Computed values

rev-vdW-DF2 gives ZrCp(NMe2)3 adsorbed on the bare Al(111) surface (adsorbed without dissociation, 0.91/nm²) (remark: the same calculation in r2SCAN+rVV10 missed its lab check; partly dissociated, with a bond stretched by over 18%) an adsorption energy (negative if bound) of -1.25 eV.
HSE06-D3(BJ)//r2SCAN+rVV10 gives the reaction Zr-O-H* + SiH3(NiPr2) → Zr-O-SiH3* + HNiPr2 (next cycle's ligand exchange; following O-H* + ZrCl4 → O-ZrCl3* + HCl and then O-ZrCl3* + H2O → O-ZrCl2(OH)* + HCl and then O-ZrCl2(OH)* + H2O → O-ZrCl(OH)2* + HCl and then O-ZrCl(OH)2* + H2O → O-Zr(OH)3* + HCl; the grafted Zr is bonded to one O and one OH of the surface) on α-cristobalite SiO₂(101) surface with 4.9 single silanol groups/nm² (1.63 nm² supercell) (remark: not checked against measurements) an E_ads before reaction (negative = bound) of -0.98 eV and an energy of the separated products relative to the separated reactants of -0.80 eV.
LDA on r2SCAN+rVV10 geometries predicts that an isolated slab with 6 metal-atom layers built from bulk ferroelectric Pca21 ZrO₂ in the (001) orientation (polar axis [001], (1×2) surface cell of 53 Å² with 2 × (OH⁻ adsorbed on the P+ surface, H⁺ on the P− surface) and 2 Nd_Zr + 1 V_O, dopants at the slab center) (remark: not checked against measurements; includes a rearrangement of a face; sensitive to the arrangement of H; its sign can depend on which middle layer the dopants took) has a doping-induced shift of the vacuum level at the positive polar face relative to that at the negative polar face of -1.37 eV.
harmonic transition-state theory on optB88-vdW//rev-vdW-DF2 gives the loss of one H atom from adsorbed CH₃C(O)₂CHC(CH)O to the Rh(100) surface, leaving CH₃C(O)₂CHC(C)O* and H* (remark: the same calculation in rev-vdW-DF2 missed its lab check on barriers) a log10 of the rate constant of the forward reaction in s⁻¹ at 200 °C of 6.3, a log10 of the rate constant of the forward reaction in s⁻¹ at 300 °C of 7.6, a log10 of the rate constant of the forward reaction in s⁻¹ at 400 °C of 8.5 and a log10(k_rev/s⁻¹) at 300 °C, per site at unit coverages of 6.1.
r2SCAN meta-GGA gives a periodically ordered alloy containing 1 Cd_In per 8 In lattice sites in InP (indium monophosphide) (F4̄3m, No. 216) (In₇CdP₈ (F4̄3m), uncharged cell, stretched in the [111] direction with all other strains free to relax) a transverse strain along [11̄0] at 1% tensile strain of -0.3 %, a transverse strain along [11̄0] at 2.5% tensile strain of -0.7 %, a transverse strain along [11̄0] at 5% tensile strain of -1.3 %, a transverse strain along [11̄0] at 7.5% tensile strain of -1.8 %, a transverse strain along [11̄0] at 10% tensile strain of -2.2 % and a transverse strain along [11̄0] at 12.5% tensile strain of -2.5 %.
HSE06 on r2SCAN geometries predicts that Li on an interstitial site at the 90° Lomer dislocation in cubic Ge (germanium) (Fd3̄m, No. 227) (Burgers vector 1/2⟨110⟩, line along ⟨110⟩, glide plane (001), core structure: 5/7 ring, one defect per 16.1 Å of line) (remark: the same calculation in r2SCAN missed its lab check in Si; an electronic state is unsure; the crystal between the cell's cores is strongly sheared) has an E_b to the dislocation (E_b > 0 attractive), E_F − E_VBM = 0.05 eV of 0.29 eV and an E_b to the dislocation (E_b > 0 attractive), E_F − E_VBM = 0.14 eV of 0.29 eV.
r2SCAN with a full core hole gives an O atom (neighbours Ga at 1.84 Å (which has 4 O), Zn at 2.00 Å (5 O), Zn at 2.05 Å (4 O), Ga at 2.14 Å (5 O)) in amorphous indium gallium zinc oxide with an atomic ratio of In:Ga:Zn = 2:1:3 (defect-free, melt-quenched sample 7, broadened by 1 eV, energy scale aligned to the experimental peak of ZnO) (remark: not checked against measurements; a learned potential made the glass) an O K-edge XAS peak cross-section (1st of 2 peaks) of 0.79 Mb and a σ_peak (O K-edge, 2nd of 2 peaks) of 1.03 Mb.
r2SCAN meta-GGA gives an O atom (bonded to 1 In and 2 Ga; 3.47 Å from the defect) at an O vacancy holding two H (charge +2; as one H on metal and a hydroxyl; the missing O was bonded to 1 In, 1 Ga and 1 Zn; nearest metals Zn at 1.9 Å, Ga at 1.9 Å, In at 2.3 Å, Ga at 3.3 Å and In at 3.7 Å) in amorphous In-Ga-Zn oxide (In:Ga:Zn = 3:2:1) (remark: not checked against measurements; a learned potential made the glass; without the cell's charged background, about 0.2 eV higher per unit of positive charge; with the core hole its sign may differ) an O 1s BE shift (initial state only) vs. mean O BE of the defect-free film of 0.25 eV and an initial-state chemical shift of the O 1s XPS binding energy from the same atom's defect-free value of 0.38 eV.